Simulation summary

formula & symmetry & system & functional & remark & result \\
\hline
hexagonal TlGaSSe & #186 & - & LDA & - & atomic volume 24.5 Å³ per atom \\
triclinic CaIn2PbI5Br & #1 & - & PBEsol & - & S-wave velocity of the polycrystalline material 0.938 km s⁻¹; elastic Debye temperature θD 91.23 K \\
In6BiSbTe4 & C2/m & - & SevenNet-l3i5 (machine-learned potential) & without LO-TO splitting & ω_max(Γ) 109 cm⁻¹ \\
tetragonal Ti2N2O & #139 & cell parameters taken from Zr2N2O & TASK & - & computed lowest direct band-gap energy E_dir 1.706 eV \\
rhombohedral In2GaAl2N5 & #160 & [1-100] axis strained uniaxially by +1% & SevenNet-0 (machine-learned potential) & - & strain energy 0.819 meV atom⁻¹; axial stress under uniaxial loading (tensile positive) 2.038 GPa \\
tetragonal Ti3Te2 & #139 & cell parameters taken from Hf3Te2 & HSE06+D3(BJ) & - & computed electronic band gap 0.00 eV \\
Ge7S2SeTe4 & R3m & - & r²SCAN & - & computed electronic band gap 0.28 eV \\
tetragonal Ca3SnSe4 & #123 & external pressure of 2 GPa & r²SCAN & - & atomic volume 25.6 Å³ per atom \\